Formula & Case & Method & Remark & Fe-S distance [Å] \\
\hline
gaseous FeS⁺ & sextet, cation of: iron monosulfide & ωB97X-D3(BJ) & a ground state's spin is unsure & 2.030 \\